Crystal	Symmetry	Case	Functional	Remark	Result	experiment
Ge₇Si₅	P3m1	-	rSCAN	-	E_f 0.04 eV/atom	-
Cu2Sb-type manganese aluminum germanide	P4/nmm	-	DFT-PBEsol	-	net magnetization 0.58 μ_B/atom	saturation moment per atom = 0.567 μB (Cu2Sb type)
3R-niobium disulfide	R3m	2D slab, 1 ML	PBE+D3(BJ)	-	energy of cleavage 0.55 J/m^2	-
CuSnO₂	P4mm	-	rev-vdW-DF2	doubtful	electronic density of states near the Fermi level (within about 0.2 eV) 0.409 states/eV per atom; mean Fermi velocity ⟨vF⟩ 3.449 10⁵ m/s	-
GaAlBi₂(112̄0) surface	P3m1	8.9 Å thick layer	DFT (r2SCAN)	-	valence band maximum below the vacuum level 4.63 eV	-
Cs₂BrI(1 1 0) surface	P4/mmm	9.3 Å thick layer	MACE-MPA-0 (machine-learned potential)	-	surface energy per unit area 0.15 J/m^2	-
Mo₃Al₈	C2/m	point defect V_Mo⁰ (12-fold site), 33-atom supercell	DFT (r2SCAN)	-	average outward displacement of the defect's nearest neighbors -0.018 Å; maximum host-atom displacement 0.143 Å	-
BP (boron phosphide)	P6₃/mmc	2D slab, 2 monolayers	MS2	-	CBM depth below vacuum 4.58 eV	-